First-principles data

Formula  Space group  Case  Theory  Remark  Heat of formation [eV per atom]  measured
Ge2MoSi2W  No. 38  -  PBE  -  -0.20  -
HfO8Ti2Zr  No. 8  -  PBE  doubtful: it includes the strain energy of another functional's geometry  -3.20  -
Mg3P2 (magnesium phosphide)  No. 224  -  rSCAN  -  -0.64  Mg3P2 (Ia-3): formation enthalpy -464.6 kJ/mol, or -0.9631 eV/atom (298 K, relative to white phosphorus)
N8NbTi4Zr3  No. 6  -  PBEsol  doubtful: it includes the strain energy of another functional's geometry  -1.80  -
HSi  No. 164  -  rev-vdW-DF2  -  0.06  -
As6In7Sb  No. 119  -  PW91  doubtful: it includes the strain energy of another functional's geometry  -0.21  -
Hf2Nb2S10Zr  No. 8  -  r2SCAN+D3(BJ)  -  -1.61  -
WMoO4  Cm  sheet, 1 layer  PBE  doubtful: it includes the strain energy of another functional's geometry  -1.92  -